rev-vdW-DF2 gives the band of the Si-O stretch of OH bonded to Si (mixed with the bend of OH bonded to Si; motion of the slab's own bonds; the higher in wavenumber of 2 such; one mode per cell) at the reacting site before the step O-SiHCl2* + H2O → O-SiHCl(OH)* + HCl (earlier: SiHCl3 binds at O-H and loses Cl as HCl) on amorphous SiO2 with 4.1 OH/nm² (1.5 nm² cell) (remark: one small patch, and a learned potential made the glass) an average length of the stretching bonds of 1.606 Å.